Within r²SCAN+U, CsFeF$_{3}$ (space group C2/c) is found to have a formation energy per atom of -2.76 eV atom⁻¹. IrPS (space group P2$_{1}$3) was studied in r2SCAN, where its formation energy per atom equals -0.87 eV atom⁻¹. Within r²SCAN+rVV10, GeSb$_{4}$Te$_{4}$ (space group P-3m1) is found to have a formation energy per atom of -0.07 eV atom⁻¹. pyrochlore neodymium ruthenate was studied in r2SCAN, where its formation energy per atom equals -2.35 eV atom⁻¹. Zn$_{3}$BeS$_{4}$ (space group P-43m) was studied in r2SCAN, where its formation energy per atom equals -1.02 eV atom⁻¹. Tl$_{2}$CdGeTe$_{4}$ (space group I-42m) was studied in r²SCAN+rVV10, where its formation energy per atom equals -0.33 eV atom⁻¹. β1-F6K2Th was studied in r2SCAN, where its formation energy per atom equals -3.89 eV atom⁻¹. CuBO$_{2}$ (space group I-42d) was studied in r2SCAN, where its formation energy per atom equals -1.60 eV atom⁻¹. Within r²SCAN+rVV10, CuIn2AsTe2 (space group I-4m2) is found to have a formation energy per atom of -0.34 eV atom⁻¹. Within r2SCAN, Sr$_{2}$CuF$_{6}$ (space group Pba2) is found to have a formation energy per atom of -3.41 eV atom⁻¹. Within r2SCAN, CuMo$_{2}$SbO$_{8}$ (space group C2/c) is found to have a formation energy per atom of -1.76 eV atom⁻¹. Within r2SCAN, Sr2ZnAsN (space group P21/m) is found to have a formation energy per atom of -1.00 eV atom⁻¹.